Simulation summary

hybrid DFT (HSE06) predicts that CsRbO (No. 216) has a formation energy of -0.83 eV/atom. DFT (PBE) predicts that La3Rh2Te2 (R-3m) has a formation energy of -1.20 eV/atom. DFT (r2SCAN) gives Nb2RuB2H (No. 127) a formation energy of -0.55 eV/atom. r2SCAN+rVV10 gives Th3O2Te3Cl2 (No. 11) a formation energy of -2.56 eV/atom. DFT (r2SCAN) predicts that La2MgSb4 (No. 115) has a formation energy of -0.99 eV/atom. r2SCAN+U gives Cs3V2Br9 (No. 194) a formation energy of -1.55 eV/atom. DFT (PBE) gives Cs3KO (No. 194) a formation energy of -0.62 eV/atom. DFT (r2SCAN) gives Th3Ir2AuAl3 (No. 189) (nonmagnetic calculation) a formation energy of -0.91 eV/atom.